According to r2SCAN+rVV10, Cu substituting for Sb in tellurantimony (Sb₂Te₃) (7.14% Cu doping) has a lattice constant a of 4.242 Å, a lattice constant c of 31.29 Å, a mean distance from the doped site to its 6 nearest neighbours of 3.214 Å and a change in volume per atom of -0.938 %. According to MS-PBEl, the Sc₃As₂S (010) surface in Immm, #71 (8.0 Å thick film) has a density of states within about 0.2 eV of the Fermi level of 0.289 states/eV per atom. At the vdW-DF-cx level, the Cr₅NiS₈ (100) surface in P-1, #2 (10.1 Å thick film) (remark: not the ground state; doubtful: it includes the strain energy of another functional's geometry) shows a surface energy of 0.6 J/m². According to GGA-PBEsol, YAl₆ in P4/nbm, #125 has a density of states within about 0.4 eV of the Fermi level of 0.295 states/eV per atom. According to GGA-PBEsol, SrCa₃Pt₂Pd in R3m, #160 has a longitudinal speed of sound in a polycrystal of 3.513 km/s, a transverse speed of sound in a polycrystal of 1.867 km/s and an elastic Debye temperature of 214.7 K. According to HSE06 hybrid DFT, Rb2CdNiF6 in Fm-3m (remark: not the ground state) has a theoretical widest gap near the Fermi level of 5.402 eV, a theoretical gap between filled and empty levels of 5.402 eV and a largest spin moment on one atom of 1.798 μB. At the GGA-PBEsol level, Zn substituting for In in PdAu₂In in I-4m2, #119 (1-in-8 replacement) shows a substitution energy of 0.1 eV. At the r2SCAN meta-GGA level, the SrGaAlS₄ (100) surface in P4/nbm, #125 (11.0 Å thick film) shows an ionization potential of 6.7 eV. At the PET-OMat-S (machine-learned potential) level, CsRbLi₂Cd₂Te₄ in C222, #21 shows a shear modulus (Hill average) of 8.74 GPa, a Young's modulus (Hill average) of 22.46 GPa, a highest zone-centre vibration of the computed cell of 268.7 cm⁻¹, an energy of mixing from CsLiCdTe2 and RbLiCdTe2 in the I-4m2 structure of 1.215 meV/atom, a Poisson's ratio (Hill average) of 0.284 and a longitudinal speed of sound in a polycrystal of 2.495 km/s. At the GGA-PBEsol level, neutral Sc on the Zr site in ScZr₂Au₆ in C2/m, #12 (27-atom simulation cell, with respect to the elemental phases) shows a defect formation energy of -0.5 eV. At the r2SCAN+rVV10 level, neutral Ni on the Pd site (next to 4 Ni, 4 Pd and 4 Sn) in Pd₃Ni₃Sn₂ in Pmmm, #47 (32-atom simulation cell, with respect to the elemental phases) shows a defect formation energy of 0.6 eV. At the GGA-PBEsol level, a neutral vacancy on the Rh sublattice (site 3 of 3) in SrLa₂Rh₉ in R-3m, #166 (36-atom supercell) shows a density of states within about 0.4 eV of the Fermi level of 1.051 states/eV per atom. According to HSE06 hybrid DFT, CaRhSn₂ in P2₁/m, #11 has a volume of 22 Å³ per atom. At the MACE-MPA-0+D3(BJ) (machine-learned potential) level, Pb substituting for In in InGaAl₄Sb₆ in Pm, #6 (1-in-4 replacement) shows a substitution energy of 0.7 eV. According to HSE06 hybrid DFT, Y3Lu3Ru4Ni2 in I4/mmm has an energy of formation of -0.5 eV per atom. At the GGA-PBEsol level, Ti₂IrSi₂ in P4/mbm, #127 shows an elastic constant C33 of 271.5 GPa, an elastic constant C44 of 126.6 GPa, a Poisson's ratio (Hill average) of 0.237, a longitudinal speed of sound in a polycrystal of 6.741 km/s, a transverse speed of sound in a polycrystal of 3.958 km/s and an elastic Debye temperature of 537.3 K. At the GGA-PBEsol level, TaPd₃ in Pmmn, #59 shows an elastic Debye temperature of 331.1 K. According to r2SCAN+rVV10, Nb3MoS7Se in R3m has a density of states within about 0.4 eV of the Fermi level of 0.542 states/eV per atom. At the BEEF-vdW level, SrCa₃Ag₈Al₈ in I4mm, #107 shows a density of states within about 0.4 eV of the Fermi level of 0.504 states/eV per atom. According to DFT-LDA, PtPd₃Te₅Se₃ in P1, #1 (remark: doubtful: it includes the strain energy of another functional's geometry) has an energy of formation of -0.4 eV per atom. According to B1WC, Zn6SSe5 in Pmm2 has a theoretical widest gap near the Fermi level of 2.439 eV and a theoretical gap between filled and empty levels of 2.439 eV. At the HSE06 hybrid DFT level, the Sn₂HgBi₂ (100) surface in P4/mbm, #127 (8.6 Å thick film) (remark: doubtful) shows a density of states within about 0.2 eV of the Fermi level of 0.390 states/eV per atom. At the HSE03 level, the CrTiHfN₃ (11-20) surface in P3m1, #156 (6.1 Å thick film) (remark: not the ground state; doubtful: this k-mesh is coarse for a metal) shows a work function of 3.2 eV. According to r2SCAN meta-GGA, the MgInBr₃ (010) surface in Pnma, #62 (7.8 Å thick film) has an electron affinity of 2.9 eV.